DFT results

DFT (r2SCAN) gives Pb3SSeTe (space group #156) (remark: doubtful: it includes the strain energy of another functional's geometry) a formation enthalpy of -0.62 eV/atom.

PET-OMat-S+D3(BJ) (machine-learned potential) predicts that ordered Mg0.5Zn0.5Se (space group #156) has a mean atomic volume of 24.3 Å³/atom.

DFT (PBEsol) gives Mg substituting for Al in InAlPSb (space group P3m1) (1 in 9) an a-axis lattice constant of 4.241 Å, a c-axis length of 7.025 Å, an average distance from the dopant site to its 4 nearest neighbors of 2.672 Å and a change in average atomic volume of 0.486 %.

DFT-LDA predicts that marcasite FeTe2(010) surface (space group #58) (15.6 Å film) (remark: doubtful) has a work function Φ of 5.00 eV.

B3LYP predicts that Pb3GeSe4 (space group #139) (remark: doubtful: it includes the strain energy of another functional's geometry) has an energy relative to the composition-weighted average of PbSe and GeSe in their I4/mmm forms of 5.374 meV per atom.

PBE+D3(BJ) predicts that a neutral Si-on-Sn antisite in ordered Sn0.2Si0.8C (space group #160) (40-atom cell, from the pure elements) (remark: doubtful: it includes the strain energy of another functional's geometry) has a defect formation enthalpy ΔHf of -3.85 eV.

DFT (PBE) gives Cu2Al3(10-10) surface (space group #164) (7.2 Å film) an E_surf of 1.39 J/m2.

DFT (PBE) gives Mg8ZnCdO10 (space group C2/m) a mean atomic volume of 10.1 Å³/atom.

PET-MAD-S 1.6 (machine-learned potential) gives a neutral H interstitial in HfNbZr2O8 (space group #42) (24-atom cell, from the pure elements) a defect formation enthalpy ΔHf of 0.36 eV.

DFT-LDA gives ordered PbS0.4Se0.6(110) surface (space group #12) (16.4 Å film) an ionisation energy of 4.78 eV.

DFT (PBEsol) predicts that a neutral H monovacancy (next to 1 P) in H4PF (space group #186) (36-atom cell) has an average outward movement of the atoms coordinating the defect site of -0.075 Å and a displacement d_max of the most displaced host atom of 0.289 Å.

DFT (PBE) predicts that PtNiSi2(010) surface (space group #26) (17.3 Å film) (remark: doubtful: it includes the strain energy of another functional's geometry) has an E_surf of 1.97 J/m2.

DFT (r2SCAN) gives ThBiSe(001) surface (space group #129) (8.7 Å film) a D(E) averaged from about 0.2 eV below to about 0.2 eV above EF of 0.512 states/eV per atom.

DFT-LDA gives the (110) surface of RuCuAl2 (space group P4/mmm) (6.4 Å film) an average nearest-neighbor distance of 2.528 Å, an extent of the slab's atomic coordinates along the surface normal of 4.337 Å and a minimum interatomic distance of 2.489 Å.

DFT-LDA gives 2H-AlP(11-20) surface (3.9 Å film) an E_surf of 0.87 J/m2.

DFT (r2SCAN) predicts that a neutral Ga-on-As antisite in GaAlAsBi (space group #160) (28-atom cell) has a D(E) averaged from about 0.4 eV below to about 0.4 eV above EF of 0.206 states/eV per atom.

MS2 gives Ga2AlNAs2 (space group #119) (remark: doubtful: it includes the strain energy of another functional's geometry) a formation enthalpy of -0.21 eV/atom.

PBE+D3(BJ) gives In3GaSe3S (space group Pm) a mean atomic volume of 27.3 Å³/atom.

DFT (r2SCAN) gives ordered K0.5Rb1.5NiO2 (space group #38) a CBM effective mass of 7.30 m_e.

DFT (PBEsol) predicts that a neutral Al-on-vanadium antisite in ZrVAl6 (space group #123) (32-atom cell) has an average outward movement of the atoms coordinating the defect site of 0.010 Å and a displacement d_max of the most displaced host atom of 0.048 Å.

PET-OMat-S (machine-learned potential) predicts that a sheet of Bi5SbTe9 has a formation enthalpy of -0.21 eV/atom.

DFT (PBE) predicts that ordered TaAs0.5P0.5(010) surface (space group #44) (5.1 Å film) has an average nearest-neighbor distance of 2.504 Å, an extent of the slab's atomic coordinates along the surface normal of 3.685 Å and a minimum interatomic distance of 2.443 Å.

DFT (PBE) gives the (11-20) surface of SiGe (space group P3m1) (7.9 Å film, hydrogen-capped) a surface energy referenced to the bulk and molecular H2 of 0.210 J/m2.

DFT (PBE) gives Fe3CoNi2(110) surface (space group #47) (4.1 Å film) an E_surf of 2.07 J/m2.

DFT (r2SCAN) gives a neutral P monovacancy (site 2 of 6) in InAl5P6 (space group #156) (48-atom cell, from the pure elements) a defect formation enthalpy ΔHf of 4.55 eV.

DFT (PBE) gives chalcopyrite MgSnP2(110) surface (8.4 Å film) an average nearest-neighbor distance of 2.500 Å, an extent of the slab's atomic coordinates along the surface normal of 6.924 Å and a minimum interatomic distance of 2.416 Å.

PET-OMAD-S (machine-learned potential) gives the (11-20) surface of In3PAs2 (space group P3m1) (8.5 Å film) an E_surf of 0.56 J/m2.

revPBE gives ordered Hg0.5Cd0.5S0.5Te0.5(11-20) surface (space group #160) (8.7 Å film) a CBM depth below vacuum of 4.01 eV.

DFT (PBEsol) predicts that β-Ge3N4 (space group P63/m) has a mean atomic volume of 12.4 Å³/atom.

HSE06@PBE predicts that ordered Ga0.8Al0.2P0.2As0.8(100) surface (space group #44) (8.0 Å film) has a calculated minimum direct band gap of 1.732 eV.

r2SCAN+rVV10 gives MgGe5O6 (space group #25) a formation enthalpy of -1.36 eV/atom.

DFT (PBEsol) gives MnP-type NiSi(001) surface (8.3 Å film) an average nearest-neighbor distance of 2.256 Å, an extent of the slab's atomic coordinates along the surface normal of 6.907 Å and a minimum interatomic distance of 2.223 Å.